First-principles data

* Ca-substituted wurtzite ZnO (8.33% cation-site substitution), (0001) film at +1% biaxial strain, one quasi-random Zn44Ca4O48 cell, single domain: r2SCAN (remark: not checked against measurements) elastic modulus C11 195 GPa, elastic modulus C12 120 GPa, elastic modulus C13 106 GPa, elastic modulus C33 167 GPa, elastic modulus C44 40 GPa
* o-Hf0.5Zr0.5O2 (Pca2₁, polar), (001) film at +2% biaxial strain, one quasi-random Hf16Zr16O64 cell, single domain, axis 1 the long one and 3 along the polarization as counted from fluorite: r2SCAN+rVV10 (remark: not checked against measurements) elastic modulus C11 271 GPa, elastic modulus C22 377 GPa, elastic modulus C33 357 GPa, elastic modulus C23 110 GPa, elastic modulus C13 73 GPa, elastic modulus C12 83 GPa
* Ti-substituted wurtzite ZnO (cation-site fraction 2.08%) with compensating cation vacancies (cation-site fraction 2.08%), stress-free, one quasi-random Zn46TiO48 cell, single domain: r2SCAN+rVV10 (remark: not checked against measurements) elastic modulus C11 195 GPa, elastic modulus C12 122 GPa, elastic modulus C13 108 GPa, elastic modulus C33 205 GPa, elastic modulus C44 35 GPa
* wurtzite GaN with Be on 12.5% of the cation sites and compensating vacancies on 4.17% of the N sites, stress-free, one quasi-random Ga42Be6N46 cell, single domain: r2SCAN+rVV10 (remark: not checked against measurements) elastic modulus C11 333 GPa, elastic modulus C12 127 GPa, elastic modulus C13 93 GPa, elastic modulus C33 370 GPa, elastic modulus C44 87 GPa
* HfO2:Gd (Pca2₁, 12.5% cation-site substitution, 3.12% of O sites vacant for charge balance), (001) film at 0% biaxial strain, one quasi-random Hf28Gd4O62 cell, single domain, axis 1 the long one and 3 along the polarization as counted from fluorite: r2SCAN (remark: not checked against measurements) elastic modulus C11 333 GPa, elastic modulus C22 375 GPa, elastic modulus C33 381 GPa, elastic modulus C23 130 GPa, elastic modulus C13 110 GPa, elastic modulus C12 139 GPa
* polar orthorhombic (Pca21) HfO2 with La on 6.25% of the cation sites and compensating vacancies on 1.56% of the O sites, (111) film at +2% biaxial strain, one quasi-random Hf30La2O63 cell, single domain, axis 1 the long one and 3 along the polarization as counted from fluorite: LDA (remark: not checked against measurements) elastic modulus C11 325 GPa, elastic modulus C22 365 GPa, elastic modulus C33 365 GPa, elastic modulus C23 119 GPa, elastic modulus C13 98 GPa, elastic modulus C12 121 GPa
* Hf0.5Zr0.5O2:Ca (Pca2₁, 6.25% cation-site substitution, 3.12% of O sites vacant for charge balance), (001) film at +2% biaxial strain, one quasi-random Hf15Zr15Ca2O62 cell, single domain, axis 1 the long one and 3 along the polarization as counted from fluorite: r2SCAN+rVV10 (remark: not checked against measurements) elastic modulus C11 261 GPa, elastic modulus C22 345 GPa, elastic modulus C33 342 GPa, elastic modulus C23 107 GPa, elastic modulus C13 82 GPa, elastic modulus C12 82 GPa
* zinc- and silicon-codoped wurtzite Al0.75Sc0.25N, with 2.08% and 2.08% of cation sites occupied, respectively, stress-free, one quasi-random Al34Sc12SiZnN48 cell, single domain: LDA (remark: not checked against measurements) elastic modulus C11 325 GPa, elastic modulus C12 153 GPa, elastic modulus C13 136 GPa, elastic modulus C33 238 GPa, elastic modulus C44 100 GPa
* zinc- and silicon-codoped wurtzite AlN, with 12.5% and 12.5% of cation sites occupied, respectively, stress-free, one quasi-random Al36Zn6Si6N48 cell, single domain: PBEsol (remark: not checked against measurements) elastic modulus C11 362 GPa, elastic modulus C12 134 GPa, elastic modulus C13 106 GPa, elastic modulus C33 356 GPa, elastic modulus C44 102 GPa
* Y-substituted wurtzite ZnO (cation-site fraction 8.33%) with compensating cation vacancies (cation-site fraction 4.17%), stress-free, one quasi-random Zn42Y4O48 cell, single domain: HSE06 (remark: not checked against measurements) elastic modulus C11 173 GPa, elastic modulus C12 97 GPa, elastic modulus C13 82 GPa, elastic modulus C33 152 GPa, elastic modulus C44 38 GPa
* Lu-substituted wurtzite GaN (8.33% cation-site substitution), (0001) film at +2% biaxial strain, one quasi-random Ga44Lu4N48 cell, single domain: LDA (remark: not checked against measurements) elastic modulus C11 303 GPa, elastic modulus C12 113 GPa, elastic modulus C13 102 GPa, elastic modulus C33 307 GPa, elastic modulus C44 92 GPa
* La-substituted wurtzite Al0.67Sc0.33N (16.7% cation-site substitution), (0001) film at +3% biaxial strain, one quasi-random Al24Sc16La8N48 cell, single domain: LDA (remark: not checked against measurements) elastic modulus C11 198 GPa, elastic modulus C12 119 GPa, elastic modulus C13 114 GPa, elastic modulus C33 153 GPa, elastic modulus C44 86 GPa
* polar orthorhombic (Pca21) ZrO2 with Gd on 6.25% of the cation sites, Ge on 3.12% of the cation sites and compensating vacancies on 1.56% of the O sites, stress-free, one quasi-random Zr29Gd2GeO63 cell, single domain, axis 1 the long one and 3 along the polarization as counted from fluorite: PBEsol (remark: not checked against measurements) elastic modulus C11 308 GPa, elastic modulus C22 364 GPa, elastic modulus C33 362 GPa, elastic modulus C23 125 GPa, elastic modulus C13 106 GPa, elastic modulus C12 131 GPa
* ZrO2:Y (Pca2₁, 6.25% cation-site substitution, 1.56% of O sites vacant for charge balance), stress-free, one quasi-random Zr30Y2O63 cell, single domain, axis 1 the long one and 3 along the polarization as counted from fluorite: PBEsol (remark: not checked against measurements) elastic modulus C11 347 GPa, elastic modulus C22 363 GPa, elastic modulus C33 358 GPa, elastic modulus C23 124 GPa, elastic modulus C13 113 GPa, elastic modulus C12 143 GPa
* magnesium- and titanium-codoped wurtzite AlN, with 8.33% and 8.33% of cation sites occupied, respectively, (0001) film at -1% biaxial strain, one quasi-random Al40Mg4Ti4N48 cell, single domain: r2SCAN (remark: not checked against measurements) elastic modulus C11 383 GPa, elastic modulus C12 152 GPa, elastic modulus C13 115 GPa, elastic modulus C33 341 GPa, elastic modulus C44 108 GPa
* B-substituted wurtzite GaN (4.17% cation-site substitution), (0001) film at +3% biaxial strain, one quasi-random Ga46B2N48 cell, single domain: PBEsol (remark: not checked against measurements) elastic modulus C11 298 GPa, elastic modulus C12 85 GPa, elastic modulus C13 83 GPa, elastic modulus C33 335 GPa, elastic modulus C44 97 GPa
* Y-substituted polar orthorhombic ZrO2 with Y on 6.25% of cation sites, having compensating vacancies on 1.56% and uncompensated vacancies on 1.56% of its O sites, stress-free, one quasi-random Zr30Y2O62 cell, single domain, axis 1 the long one and 3 along the polarization as counted from fluorite: r2SCAN+rVV10 (remark: not checked against measurements) elastic modulus C11 350 GPa, elastic modulus C22 367 GPa, elastic modulus C33 359 GPa, elastic modulus C23 123 GPa, elastic modulus C13 113 GPa, elastic modulus C12 144 GPa
* polar orthorhombic (Pca21) ZrO2 with Y on 12.5% of the cation sites and Nb on 12.5% of the cation sites, stress-free, one quasi-random Zr24Y4Nb4O64 cell, single domain, axis 1 the long one and 3 along the polarization as counted from fluorite: HSE06 (remark: not checked against measurements) elastic modulus C11 240 GPa, elastic modulus C22 358 GPa, elastic modulus C33 357 GPa, elastic modulus C23 108 GPa, elastic modulus C13 55 GPa, elastic modulus C12 80 GPa
* vacancy-compensated, anion-doped Pca2₁ ZrO2 with N on 3.12% of anion sites and 1.56% of O sites empty, stress-free, Zr32O61N2 cell, single domain, axis 1 the long one and 3 along the polarization as counted from fluorite: PBEsol (remark: not checked against measurements) elastic modulus C11 365 GPa, elastic modulus C22 373 GPa, elastic modulus C33 375 GPa, elastic modulus C23 130 GPa, elastic modulus C13 116 GPa, elastic modulus C12 148 GPa
* wurtzite ZnO with Be on 8.33% of the cation sites, (0001) film at -2% biaxial strain, one quasi-random Zn44Be4O48 cell, single domain: LDA (remark: not checked against measurements) elastic modulus C11 235 GPa, elastic modulus C12 147 GPa, elastic modulus C13 134 GPa, elastic modulus C33 292 GPa, elastic modulus C44 38 GPa
* Y-substituted wurtzite Al0.67Sc0.33N (8.33% cation-site substitution), stress-free, one quasi-random Al28Sc16Y4N48 cell, single domain: LDA (remark: not checked against measurements) elastic modulus C11 277 GPa, elastic modulus C12 157 GPa, elastic modulus C13 140 GPa, elastic modulus C33 176 GPa, elastic modulus C44 96 GPa
* lithium- and boron-codoped wurtzite ZnO, with 25% and 25% of cation sites occupied, respectively, stress-free, one quasi-random Zn24Li12B12O48 cell, single domain: LDA (remark: not checked against measurements) elastic modulus C11 163 GPa, elastic modulus C12 81 GPa, elastic modulus C13 60 GPa, elastic modulus C33 117 GPa, elastic modulus C44 42 GPa
* Hf0.5Zr0.5O2:Lu (Pca2₁, 12.5% cation-site substitution, 3.12% of O sites vacant for charge balance), stress-free, one quasi-random Hf14Zr14Lu4O62 cell, single domain, axis 1 the long one and 3 along the polarization as counted from fluorite: r2SCAN (remark: not checked against measurements) elastic modulus C11 331 GPa, elastic modulus C22 383 GPa, elastic modulus C33 389 GPa, elastic modulus C23 130 GPa, elastic modulus C13 108 GPa, elastic modulus C12 138 GPa
* Y-substituted wurtzite Al0.75Sc0.25N (8.33% cation-site substitution), (0001) film at +1% biaxial strain, one quasi-random Al32Sc12Y4N48 cell, single domain: r2SCAN (remark: not checked against measurements) elastic modulus C11 283 GPa, elastic modulus C12 137 GPa, elastic modulus C13 124 GPa, elastic modulus C33 207 GPa, elastic modulus C44 102 GPa
* Sc-substituted wurtzite AlN (50% cation-site substitution), (0001) film at -2% biaxial strain, one quasi-random Al24Sc24N48 cell, single domain: r2SCAN+rVV10 (remark: not checked against measurements) elastic modulus C11 293 GPa, elastic modulus C12 164 GPa, elastic modulus C13 143 GPa, elastic modulus C33 163 GPa, elastic modulus C44 97 GPa
* calcium- and hafnium-codoped wurtzite AlN, with 8.33% and 8.33% of cation sites occupied, respectively, (0001) film at -2% biaxial strain, one quasi-random Al40Ca4Hf4N48 cell, single domain: LDA (remark: not checked against measurements) elastic modulus C11 346 GPa, elastic modulus C12 162 GPa, elastic modulus C13 128 GPa, elastic modulus C33 328 GPa, elastic modulus C44 85 GPa
* O-deficient orthorhombic Pca2_1 HfO2 with uncompensated vacancies on 3.12% of the O sites, stress-free, Hf32O62 cell, single domain, axis 1 the long one and 3 along the polarization as counted from fluorite: r2SCAN+rVV10 (remark: not checked against measurements) elastic modulus C11 405 GPa, elastic modulus C22 403 GPa, elastic modulus C33 375 GPa, elastic modulus C23 127 GPa, elastic modulus C13 117 GPa, elastic modulus C12 157 GPa
* wurtzite Al0.75Sc0.25N with Mg on 12.5% of the cation sites and compensating vacancies on 4.17% of the N sites, stress-free, one quasi-random Al30Sc12Mg6N46 cell, single domain: r2SCAN+rVV10 (remark: not checked against measurements) elastic modulus C11 270 GPa, elastic modulus C12 134 GPa, elastic modulus C13 114 GPa, elastic modulus C33 183 GPa, elastic modulus C44 89 GPa
* HfO2:Sr (Pca2₁, 3.12% cation-site substitution, 1.56% of O sites vacant for charge balance), (111) film at -3% biaxial strain, one quasi-random Hf31SrO63 cell, single domain, axis 1 the long one and 3 along the polarization as counted from fluorite: PBEsol (remark: not checked against measurements) elastic modulus C11 426 GPa, elastic modulus C22 386 GPa, elastic modulus C33 365 GPa, elastic modulus C23 130 GPa, elastic modulus C13 141 GPa, elastic modulus C12 180 GPa
* wurtzite AlN with La on 16.7% of the cation sites, (0001) film at 0% biaxial strain, one quasi-random Al40La8N48 cell, single domain: r2SCAN (remark: not checked against measurements) elastic modulus C11 287 GPa, elastic modulus C12 130 GPa, elastic modulus C13 103 GPa, elastic modulus C33 307 GPa, elastic modulus C44 81 GPa
* In-substituted wurtzite AlN (16.7% cation-site substitution), (0001) film at 0% biaxial strain, one quasi-random Al40In8N48 cell, single domain: r2SCAN (remark: not checked against measurements) elastic modulus C11 363 GPa, elastic modulus C12 132 GPa, elastic modulus C13 104 GPa, elastic modulus C33 359 GPa, elastic modulus C44 105 GPa
* wurtzite AlN with Gd on 8.33% of the cation sites, (0001) film at +2% biaxial strain, one quasi-random Al44Gd4N48 cell, single domain: LDA (remark: not checked against measurements) elastic modulus C11 319 GPa, elastic modulus C12 120 GPa, elastic modulus C13 115 GPa, elastic modulus C33 273 GPa, elastic modulus C44 111 GPa